In-site P near the Al2O3/InP(001) interface with indium-terminated InP, d = 0.4 Å from interface 1 on the InP side, upper InP (001) face with cation termination contacting Al2O3, 3×O + 2×P coordination; HSE06 (remark: one site in one model; one charge is only metastable; a charge may be bound only by the small cell; this method missed its lab check; includes rebonding); defect transition level above the valence band of InP for charge -1 → 0, without lattice relaxation after the transition 0.30 eV; Franck-Condon shift in the final state of the -1 → 0 charge transition 1.70 eV; configuration-coordinate difference ΔQ between the 0 and -1 charge states 16.2 amu^½ Å